Calculated properties

According to DFT-HSE06, the (001) surface of NH4AlF4 (P42/mbc) (ending in half a plane of H over half a plane of N, half a plane of H and F, from the bulk band edges) has an electron affinity of -1.98 eV.

According to DFT-r2SCAN, the (010) face of Mg₃HgS₄ (#31) (terminated by MgHgS₂ over Mg₂S₂, from the bulk band edges) has an electron affinity of 4.04 eV.

At the DFT-r2SCAN level, the (100) face of ThCr₂B₆ (#71) (terminated by ThCr₂B₆ over ThCr₂B₆) shows a surface energy of 2.86 J/m2.

At the DFT-HSE06 level, the S–Li complex (S_O–Liᵢ) in β-Ga₂O₃ (#12) (remark: S_O–Li_i(+5) may not be converged) shows a metastable transition level above valence band (+5/+4) of 1.48 eV and a metastable transition level below conduction band (+5/+4) of 2.71 eV.